r²SCAN gives orthorhombic TaNbP2 in Pmm2 a density of states within about 0.2 eV of the Fermi energy of 0.158 states/eV per atom.

GGA-PBE gives rhombohedral RuH3 in R-3c a density of states within about 0.2 eV of the Fermi energy of 0.495 states/eV per atom, a spin polarization near the Fermi level of -9.79 % and a largest atomic spin magnetic moment of 0.326 μB.

vdW-DF-C09 predicts that Cu2AgIn in F-43m (on the lattice of Li2AgIn) has a density of states within about 0.2 eV of the Fermi energy of 0.287 states/eV per atom and a mean Fermi speed of 12.37 10⁵ m/s.

DFT-LDA predicts that In3AsSb2 in P3m1 (remark: doubtful) has a density of states within about 0.2 eV of the Fermi energy of 0.044 states/eV per atom.

GGA-PBEsol predicts that orthorhombic WHfS4 in Cmmm has a density of states within about 0.2 eV of the Fermi energy of 0.664 states/eV per atom.

GGA-PBE predicts that orthorhombic ZrVSiGe in Pmm2 (in the unit cell of ZrTiSiGe) has a density of states within about 0.2 eV of the Fermi energy of 0.626 states/eV per atom.

LAK predicts that trigonal Hg3Te2S in P-3m1 (in the unit cell of In3Te2S) (remark: doubtful) has a density of states within about 0.2 eV of the Fermi energy of 0.486 states/eV per atom.

revPBE gives rhombohedral RuIrSi4 in R-3m (in the unit cell of RuCoSi4) a density of states within about 0.2 eV of the Fermi energy of 0.367 states/eV per atom.

r²SCAN predicts that Cr3Si-type Mo3Si (remark: doubtful) has a density of states within about 0.2 eV of the Fermi energy of 0.470 states/eV per atom.

RPBE predicts that cubic La2CuTiO6 in Fm-3m has a density of states within about 0.2 eV of the Fermi energy of 0.426 states/eV per atom and a largest atomic spin magnetic moment of 0.000 μB.

MS2 predicts that NbMoS2Se2 in P-6m2 (+3% biaxial strain in the (0001) plane) has a density of states within about 0.2 eV of the Fermi energy of 0.533 states/eV per atom.

GGA-PBEsol gives rhombohedral MoMn3Ge4 in R3 a density of states within about 0.2 eV of the Fermi energy of 0.702 states/eV per atom, a spin polarization near the Fermi level of 7.90 % and a largest atomic spin magnetic moment of 2.093 μB.

revPBE gives tetragonal LaNiAl3 in I4mm a density of states within about 0.2 eV of the Fermi energy of 0.557 states/eV per atom.

r²SCAN gives Ta5WN3 in Cm (-2% biaxial strain in the (100) plane) a density of states within about 0.2 eV of the Fermi energy of 0.400 states/eV per atom, an E_strain of 19.32 meV per atom and a ⟨σ∥⟩ (tension positive) of -12.14 GPa.

rev-vdW-DF2 gives hexagonal PbMgS2 in P-6m2 (in the unit cell of PbCdS2) a density of states within about 0.2 eV of the Fermi energy of 0.267 states/eV per atom.

GGA-PBE predicts that orthorhombic WTaIrPt in Pmm2 (pressure: 8 GPa) has a density of states within about 0.2 eV of the Fermi energy of 0.663 states/eV per atom and a mean Fermi speed of 4.226 10⁵ m/s.

GGA-PBEsol predicts that NiCu2Zn in P4/mmm (+0.8% biaxial strain in the (001) plane) has a density of states within about 0.2 eV of the Fermi energy of 0.276 states/eV per atom, a mean Fermi speed of 6.746 10⁵ m/s, an E_strain of 0.872 meV per atom and a ⟨σ∥⟩ (tension positive) of 1.513 GPa.

MS2 gives cubic PtGe in F-43m a density of states within about 0.2 eV of the Fermi energy of 0.436 states/eV per atom and a mean Fermi speed of 9.218 10⁵ m/s.

GGA-PBE gives trigonal Co2AlSi2 in P-3m1 a density of states within about 0.2 eV of the Fermi energy of 0.290 states/eV per atom.

GGA-PBEsol gives BaFe2ZrO6 in P4/mmm a density of states within about 0.2 eV of the Fermi energy of 0.529 states/eV per atom and a spin polarization near the Fermi level of -55.82 %.

PW91 predicts that a two-dimensional structure of LaI2 has a density of states within about 0.2 eV of the Fermi energy of 0.412 states/eV per atom.

GGA-PBEsol gives hexagonal Li7Mg in P-6m2 a density of states within about 0.2 eV of the Fermi energy of 0.493 states/eV per atom.

r²SCAN gives monoclinic NbTa2Ge2Si4 in C2 a density of states within about 0.2 eV of the Fermi energy of 0.337 states/eV per atom.

DFT-LDA gives trigonal MgAl2CGe in P3m1 (uniaxially strained by +1.2% along [0001]) a density of states within about 0.2 eV of the Fermi energy of 0.196 states/eV per atom, an E_strain of 0.915 meV per atom and a uniaxial stress (tension positive) of 1.082 GPa.

optB86b-vdW predicts that MgY2NiCd in Cmmm (on the lattice of MgY2NiCu) has a density of states within about 0.2 eV of the Fermi energy of 0.904 states/eV per atom.

GGA-PBE predicts that trigonal TiWC in P3m1 has a density of states within about 0.2 eV of the Fermi energy of 0.318 states/eV per atom and a mean Fermi speed of 2.186 10⁵ m/s.

LDA (VWN) gives tetragonal MnFePt2 in I-4m2 (uniaxially strained by -1.5% along [001]) a density of states within about 0.2 eV of the Fermi energy of 0.828 states/eV per atom, a mean Fermi speed of 2.793 10⁵ m/s, a spin polarization near the Fermi level of 56.65 % and a largest atomic spin magnetic moment of 3.343 μB.

r²SCAN predicts that hexagonal MgScInC in P-6m2 has a density of states within about 0.2 eV of the Fermi energy of 0.499 states/eV per atom.

r²SCAN predicts that TaMoN in P4/nmm (-2.25% biaxial strain in the (110) plane) has a density of states within about 0.2 eV of the Fermi energy of 0.241 states/eV per atom, an E_strain of 29.07 meV per atom and a ⟨σ∥⟩ (tension positive) of -17.32 GPa.

WC gives monoclinic NiCd2Al in Pm a density of states within about 0.2 eV of the Fermi energy of 0.418 states/eV per atom.

GGA-PBEsol predicts that tetragonal Co2HfSi2 in I4/mmm has a density of states within about 0.2 eV of the Fermi energy of 0.506 states/eV per atom.

r²SCAN predicts that trigonal VTaHfC3 in P3m1 (in the unit cell of VTaNbC3) has a density of states within about 0.2 eV of the Fermi energy of 0.251 states/eV per atom.